Calculations on the (110) facet of Ru4PdSi5 (space group P4/mmm) (slab thickness = 6.2 Å) with HSE06 hybrid DFT yield a vacuum work function of 4.91 eV. With HSE06 hybrid DFT, we obtain for the (010) facet of V4Pd (space group Fmmm) (slab thickness = 6.4 Å) a vacuum work function of 4.99 eV. With DFT (PBEsol), we obtain for the (100) facet of Sc2Pd2Ag (space group P4/mbm) (slab thickness = 7.3 Å) a vacuum work function of 3.40 eV. With r2SCAN+SOC, we obtain for the (101) facet of RhCu4Zn5 (space group P4/mmm) (slab thickness = 8.7 Å) a vacuum work function of 4.29 eV. Calculations on the (0001) facet of Pt3Pd2Zn4 (space group P-3m1) (slab thickness = 8.0 Å) with r2SCAN+rVV10+SOC yield a vacuum work function of 5.05 eV. With HISS, we obtain for the (100) facet of Mn2Fe (space group C2/m) (slab thickness = 17.3 Å) a vacuum work function of 4.32 eV. With DFT (PBEsol), we obtain for the (100) facet of Zr4PtGa (space group I422) (slab thickness = 10.0 Å) a vacuum work function of 3.37 eV. Calculations on the (110) facet of Ca2RuRhO6 (space group C2/m) (slab thickness = 11.9 Å) with r2SCAN meta-GGA (remark: doubtful) yield a vacuum work function of 4.86 eV. Calculations on the (110) facet of WRu3CoSi5 (space group P4mm) (slab thickness = 4.1 Å) with r2SCAN+rVV10 yield a vacuum work function of 4.91 eV. Calculations on the (11-20) facet of CaLaPd4Ga2 (space group P-6m2) (slab thickness = 6.5 Å) with DFT (PBEsol) yield a vacuum work function of 3.64 eV. Calculations on the (110) surface of Ti2VSn (space group P4/mmm) (9.3 Å film) with HSE03 yield a vacuum work function of 4.57 eV. With HSEsol, we obtain for a slab model of the (001) surface of Ba4PtP (film thickness ~10 Å, plane indexed on the ordered lattice) a vacuum work function of 2.34 eV.